Compound, System, Theory, Sc-Br distance (bond that the reaction breaks) [Å], Sc-Br Mayer bond order (bond that the reaction breaks), H-O distance (bond that the reaction breaks) [Å], H-O Mayer bond order (bond that the reaction breaks), Sc-O distance (bond that the reaction forms) [Å], Sc-O Mayer bond order (bond that the reaction forms)
ScBr₃···HCOOH precursor complex on the gas-phase protolysis pathway to Sc(HCOO)Br₂ + HBr, singlet, ωB97X-D3(BJ), 2.50, 0.85, 1.00, 0.85, 2.10, 0.37